DD-RSH-CAM predicts that a Naᵢ center in cristobalite-like germanium(IV) selenide (I-42d, tetragonal) (remark: this charge state isn't settled) has a distance from the Na atom to its nearest neighbour, Se (charge +1) of 2.72 Å, a distance from the Na atom to its nearest neighbour, Se (charge -1) of 2.70 Å and a distance from the Na atom to its nearest neighbour, Se (charge -3) of 2.68 Å.